First-principles data

decomposition of TaI2* to TaI* + I* over aluminum-terminated Al3Ta(110) with preadsorbed carbon (9.3 atoms/nm²), slab area 1.4 × 10⁻¹⁴ cm² per cell
functional: harmonic transition-state theory on r²SCAN+rVV10//rev-vdW-DF2
remark: the same calculation in rev-vdW-DF2 missed its lab check on clean surfaces' barriers; the surface itself rearranges; the layer rearranges into a lower form than its reference; a pose with a barely broken bond is lower; an adsorbed state may be short-lived; the layer has a lower arrangement that the search missed; counts from the reactant's rearranged layer; the top may be too high, as its layer is in a higher form than the reactant's; the search may have missed a lower arrangement of the layer; may include a further rebuilding of the surface
log10 of the forward rate constant in s⁻¹ (200 °C): 5.4
log10 of the forward rate constant in s⁻¹ (300 °C): 6.6
log10 of the forward rate constant in s⁻¹ (400 °C): 7.4

TiB2 (P6/mmm, no. 191), gold diffusion by exchange with a vacancy, Ti-site substitutional–vacancy pair, vacancy also on the Ti site
functional: optB86b-vdW on r²SCAN geometries
remark: not checked against measurements; an upper bound; activation energies built on it missed their lab check
migration barrier (within the (001) plane): 5.17 eV
upper bound on the migration barrier (in all three dimensions): 8.70 eV
top of the highest hop in which the guest moves (above the lowest guest-vacancy pair): 0.77 eV

H2O adsorbed on Rh(111) precovered with 1.3 hfac per nm², 1.57 nm² cell, hfac: hexafluoroacetylacetonate
functional: rev-vdW-DF2
remark: this method missed its lab check on clean surfaces; the clean surface's cell may differ in width
change in adsorption energy from the clean surface (positive if weaker): -0.55 eV

polar HfO2 (Pca2_1, No. 29) with 12.5% Y occupancy of the cation positions, the dopants grouped on adjoining sites and 3.12% of the O positions left empty to compensate, zero stress, Hf28Y4O62 supercell, homogeneous polarization switching via the tetragonal phase
functional: HSE06 on r²SCAN+rVV10 geometries
remark: not checked against measurements
switching barrier: 30.1 meV per formula unit